DFT results

compound  symmetry  functional  result  observed
Al₄Se₇Sn  Pmn2₁  r²SCAN+rVV10 shifted to the HSE06 gap  refractive index extrapolated to infinite wavelength 2.44; high-frequency relative permittivity 5.94; n at 589 nm 2.59; long-wavelength birefringence 0.059; birefringence (λ = 589 nm) 0.090; V-number 12  -
C₁₈H₁₅N₃O  P2₁  r²SCAN+rVV10 shifted to the HSE06 gap  refractive index extrapolated to infinite wavelength 1.86; high-frequency relative permittivity 3.45; n at 589 nm 1.94; long-wavelength birefringence 0.443; birefringence (λ = 589 nm) 0.551; V-number 13  -
C₁₁H₉CuN₂O₆P  P-1  r²SCAN+rVV10 shifted to the HSE06 gap  refractive index extrapolated to infinite wavelength 1.79; high-frequency relative permittivity 3.19; n at 589 nm 1.83; long-wavelength birefringence 0.358; birefringence (λ = 589 nm) 0.409; V-number 22  -
O₂V  C2/m  r²SCAN+U shifted to the HSE06 gap  refractive index extrapolated to infinite wavelength 2.44; high-frequency relative permittivity 5.93; n at 589 nm 2.66; long-wavelength birefringence 0.069; birefringence (λ = 589 nm) 0.319; photon energy hν at the 1 per micron onset of direct absorption 1.91 eV  O2V (P21/c): refractive index = 2.59, electronic permittivity = 9.7
FeNpO₆Ti  P4₂nm  r²SCAN+U shifted to the HSE06 gap  refractive index extrapolated to infinite wavelength 2.56; high-frequency relative permittivity 6.56; n at 589 nm 2.61; long-wavelength birefringence 0.427; birefringence (λ = 589 nm) 0.335; photon energy hν at the 1 per micron onset of direct absorption 1.80 eV  -
K2GeCl4F2  C2/m  r²SCAN shifted to the HSE06 gap  refractive index extrapolated to infinite wavelength 1.62; high-frequency relative permittivity 2.63; n at 589 nm 1.64; long-wavelength birefringence 0.086; birefringence (λ = 589 nm) 0.095; V-number 47  -
Cs₃PrSe₆Tm₂  C2/m  r²SCAN+rVV10 shifted to the HSE06 gap  refractive index extrapolated to infinite wavelength 2.28; high-frequency relative permittivity 5.21; n at 589 nm 2.43; long-wavelength birefringence 0.075; birefringence (λ = 589 nm) 0.106; V-number 11  -
AmO₁₂Rb₂Te₃  R-3m  r²SCAN shifted to the HSE06 gap  refractive index extrapolated to infinite wavelength 1.83; high-frequency relative permittivity 3.35; n at 589 nm 1.87; long-wavelength birefringence 0.083; birefringence (λ = 589 nm) 0.106; V-number 24  -
CoO₈RaS₂  P-1  r²SCAN+U shifted to the HSE06 gap  refractive index extrapolated to infinite wavelength 1.64; high-frequency relative permittivity 2.70; n at 589 nm 1.66; long-wavelength birefringence 0.028; birefringence (λ = 589 nm) 0.029; V-number 70  -
BaSc₂Se₄  Cmcm  r²SCAN+rVV10 shifted to the HSE06 gap  refractive index extrapolated to infinite wavelength 2.71; high-frequency relative permittivity 7.34; n at 589 nm 3.05; long-wavelength birefringence 0.092; birefringence (λ = 589 nm) 0.145; photon energy hν at the 1 per micron onset of direct absorption 1.98 eV  -
AgB₂O₆Sr₂  C2/m  r²SCAN shifted to the HSE06 gap  refractive index extrapolated to infinite wavelength 2.27; high-frequency relative permittivity 5.17; long-wavelength birefringence 1.204; birefringence (λ = 589 nm) 8.936; photon energy hν at the 1 per micron onset of direct absorption 2.09 eV; calculated absorption edge offset above Eg 0.03 eV  -
C₁₃H₁₂F₃NO₂  P2₁  r²SCAN+rVV10 shifted to the HSE06 gap  refractive index extrapolated to infinite wavelength 1.68; high-frequency relative permittivity 2.84; n at 589 nm 1.72; long-wavelength birefringence 0.221; birefringence (λ = 589 nm) 0.266; V-number 23  -